First-principles data

- SrLaO2Cl (Cmcm): r2SCAN+D3 net magnetic moment 0.00 μB/atom
- β-SbO2 (C2/c): r2SCAN meta-GGA net magnetic moment 0.00 μB/atom
- Ba2ZnAlSi2 (Pmm2): r2SCAN meta-GGA formation energy -0.47 eV/atom
- Na2Fe11O17 (R-3m): r2SCAN+U density 4.34 g/cm³, energy above competing phases 28 meV/atom
- CdTe (P-3m1): r2SCAN+rVV10 formation energy -0.43 eV/atom; vs lab value: CdTe (F-43m): formation enthalpy = -92 kJ/mol (298 K)
- CuMnO(PO4) (C2/c): r2SCANh largest atomic moment 3.35 μB, magnetisation 0.40 T, lead of parallel spins over the best other order -15 meV per magnetic atom
- Tl2Sn2Se3 (C2/c): r2SCAN+rVV10 formation energy -0.45 eV/atom
- K2CoCl2F4 (C2/m): r2SCAN+U density 2.83 g/cm³, energy above competing phases 127 meV/atom
- Lu6Ni16Si7 (Fm-3m): r2SCAN meta-GGA formation energy -0.72 eV/atom
- AsClF6 (P1): PBEsol, on the structure from r2SCAN+D4, of the electrons alone refractive index in PBEsol 1.442, birefringence in PBEsol 0.144
- Li2NiAlO4 (P-1): r2SCAN+U density 4.15 g/cm³, energy above competing phases 0 meV/atom
- TiIrBe2 (Fm-3m): DFT (PBE) density 9.36 g/cm³, energy above competing phases -8 meV/atom, cohesive energy 5.57 eV/atom, states at Fermi level 0.33 per eV per atom
- PtZrSe2S2 (R-3m): r2SCAN+rVV10 density 6.12 g/cm³, cohesive energy 5.05 eV/atom
- NaNiInF6 (P-31c): r2SCAN+U density 4.28 g/cm³, energy above competing phases 18 meV/atom
- CsVN2 (Fd-3m): DFT (PBE) volume 18.4 Å³/atom
- CdGa2GeN4 (I-4): r2SCANh calculated least direct gap 2.01 eV, density 6.53 g/cm³
- cesium chromium tribromide (C2/c): DFT (PBE) net magnetic moment 0.00 μB/atom
- Rb2LiAuI6 (I4/mmm): r2SCAN+rVV10 formation energy -0.93 eV/atom
- Li6Co3I14 (P-1): r2SCAN+rVV10 volume 36.0 Å³/atom
- LiMnCrO3 (C2): r2SCAN+U formation energy -2.23 eV/atom
- TlAgS (Cmcm): optB86b-vdW volume 25.5 Å³/atom
- Cr2VN3 (R-3m): DFT (PBE) density 6.59 g/cm³, energy above competing phases 100 meV/atom, cohesive energy 5.54 eV/atom, states at Fermi level 0.66 per eV per atom
- Lu2AlO4Br (Cmcm): DFT (PBE) formation energy -3.01 eV/atom
- NbSeBr (C2/m): r2SCAN meta-GGA formation energy -1.08 eV/atom